At the r2SCAN level, P_C–Be_Si in 4H-SiC in P6₃mc, no. 186 (4H stacking, defect charge -1, Si site with 4×C at 1.89 to 1.90 Å plus C site with 4×Si at 1.89 Å) (remark: such values missed their lab check) shows an initial-state C 1s BE shift vs. the perfect crystal (avg. of 3 atoms, 2.3 Å from defect center) of -1.28 eV.